Simulation summary

According to LDA, Cl substituting for Se (site 2 of 4) in InGaSe2 (P-6m2) (1 in 24) has a calculated occupied-unoccupied gap of 0.000 eV.
At the r2SCAN+D4 level, Cd5SSe2Te2 (Cm) (remark: doubtful: it includes the strain energy of another functional's geometry) shows an E_f of -0.7 eV atom⁻¹.
According to r2SCAN, the (100) surface of CrRu3 (Imm2) (6.7 Å film) (remark: doubtful: the cells may be in different spin or electronic states, so their differences needn't come from the stated change) has an extent of the slab's atomic coordinates along the surface normal of 5.643 angstrom and a smallest interatomic separation of 2.522 angstrom.
According to PBEsol, N substituting for S in Sc4S (R-3m) (1 in 7) has a D(E) averaged from about 0.4 eV below to about 0.4 eV above E_F of 1.320 states/eV per atom.
At the HSE06 level, the (1 1 0) face of tetragonal Hf₂NbCN₂ (I4mm) (11.2 Å thick film) shows a D(E) averaged from about 0.2 eV below to about 0.2 eV above E_F of 0.238 states/eV per atom.
According to PBEsol, tetragonal Ta₅Nb₃Mn₄In₄ (I4mm) has an E_f of 0.0 eV atom⁻¹.
At the PET-OMat-S+D3(BJ) (machine-learned potential) level, the Nb_Zr defect in tetragonal HfZrZn₂ (P4/mmm) (on 1 of 8 sublattice sites) shows a substitutional energy of 0.7 eV.
According to MVS, a slab model of the (111) surface of YbTl₃ (thickness of about 8 Å, with substitution of the outermost Tl by In) has a WF of 3.7 eV.
At the HSE06 level, rhombohedral Rh₆Al₆SiGe₂ (R-3) shows a D(E) averaged from about 0.4 eV below to about 0.4 eV above E_F of 0.320 states/eV per atom and a mixing energy relative to Rh₂Al₂Si and Rh₂Al₂Ge in the P-3m1 structure of 0.771 meV atom⁻¹.
At the r2SCAN level, the (1 1 0) face of tetragonal Mg₂Hf₂Ti (I4/mmm) (4.2 Å thick film) shows a WF of 3.6 eV.
According to EAM (force field), tetragonal CoCu₃Al₅ (I-4m2) (remark: without LO-TO splitting) has an ω_max(Γ) of 289 cm-1.
At the PBEsol level, the (1 0 0) face of tetragonal Au₅Ag₄ (I4/mmm) (17.3 Å thick film) shows a surface formation energy of 1.3 J m-2.